Computed values

When tetragonal Zn4Au9 in I4/m, tetragonal is calculated with DFT-r2SCAN, the occupation n_5d per Au atom is 9.8, the occupied Au 5d band center relative to the Fermi level is -4.78 eV, the occupation n_3d per Zn atom is 10 and the occupied Zn 3d band center relative to the Fermi level is -7.81 eV. When orthorhombic Ni3Fe4Si in Immm, orthorhombic is calculated with DFT-r2SCAN, the unscreened plasma energy of the conduction electrons is 5.19 eV, the minimum unscreened ħω_p over polarizations is 4.61 eV, the position of the lowest plasmon resonance is 17.77 eV, the plasmonic quality factor −ε_1/ε_2 at 633 nm is 0.19, the solar absorptance at zero transmittance is 37 % and the luminous transmittance of a 10 nm thick film is 21 %.